According to ωB97M-V with measured sublimation enthalpies, the reaction WCl5(g) + 5/2 Al(CH3)3(g) → W(s) + 5/2 Al(CH3)Cl2(g) + 5/2 C2H6(g) (remark: this method missed its lab check) has a ΔH(298 K) of reaction of -7.05 eV.